Simulation summary

Crystal, Symmetry, Functional, Result
intermetallic Ti2NiZn, Pmma, r2SCAN meta-GGA, atomic volume 14.4 Å³/atom
intermetallic MgZr2Ga2, P4/mbm, r2SCAN meta-GGA, Drude plasma energy ħΩ_p 1.95 eV; rms band velocity at the Fermi level 2.92 ×10⁵ m/s; ρλ 40.5 ×10⁻¹⁶ Ω m²; plasma frequency along the direction where it is lowest 1.93 eV; maximum Drude plasma frequency 1.97 eV; ρ0λ along the best axis 39.6 ×10⁻¹⁶ Ω m²
cesium gallium selenide (Cs3GaSe3), P21/c, r2SCAN+rVV10, average QTAIM atomic volume of Cs 39.3 Å^3; average QTAIM atomic volume of Ga 14.4 Å^3; average QTAIM atomic volume of Se 42.1 Å^3
holmium rhenium boride (Ho2ReB6), Pbam, r2SCAN meta-GGA, colour parameter L* 70; a* (CIELAB colour) -1; colour coordinate b* -1; CIELAB chroma C* 1
sodium barium silicide (Na2BaSi4), Ima2, r2SCAN meta-GGA, first-neighbor distance r(Si–Si) 2.38 Å; NN Na–Si separation 2.90 Å; NN Ba–Si separation 3.27 Å
potassium lithium silver chloride (KLi4Ag3Cl12), Im-3, r2SCAN meta-GGA, potassium electric field gradient (Vzz) 0.00 ×10²¹ V/m²; lithium electric field gradient (Vzz) 0.01 ×10²¹ V/m²; silver electric field gradient (Vzz) -2.18 ×10²¹ V/m²; quadrupole asymmetry parameter for silver 0.72; chlorine electric field gradient (Vzz) 17.2 ×10²¹ V/m²; quadrupole asymmetry parameter for chlorine 0.33
MgFe4P4O16, P-1, r2SCAN+U, magnesium electric field gradient (Vzz) 1.73 ×10²¹ V/m²; quadrupole asymmetry parameter for magnesium 0.95; modulus of the magnesium nuclear quadrupole coupling e²Qq/h 8.32 MHz; highest ν_NQR(Mg) 2.22 MHz
Co(C4H6N8)(N3)2, P-1, r2SCAN+rVV10, hole effective mass along a 1.1 m₀
CrLa4OS6, Cm, r2SCAN meta-GGA, n(La 5d) per atom summed over filled states 1.4; occupied La 5d band centre relative to the VBM -3.77 eV; n(La 4f) per atom summed over filled states 0.2; occupied La 4f band centre relative to the VBM -2.94 eV; n(Cr 3d) per atom summed over filled states 4.6; occupied Cr 3d band centre relative to the VBM -2.21 eV
intermetallic Y2Pd3, Immm, r2SCAN meta-GGA, n(Y 4d) per atom summed over filled states 1.9; occupied Y 4d band center relative to the Fermi level -2.50 eV; n(Pd 4d) per atom summed over filled states 9.3; occupied Pd 4d band center relative to the Fermi level -3.19 eV
Tl2Cu5Cm3S8, Cm, r2SCAN meta-GGA, magnitude of the Cm spin magnetic moment with spin-orbit coupling 6.44 μ_B
double perovskite RuLuBa2O6, -, r2SCAN meta-GGA, elastic stiffness C11 309 GPa; elastic stiffness C12 76.8 GPa; elastic stiffness C44 79.0 GPa